## cubic Nb4C3N (Pm-3m)
DFT (PBEsol) results
remark: doubtful: the cell and its end members may not have kept one structure
mixing energy relative to NbC and NbN in the Fm-3m structure: -16.43 meV per atom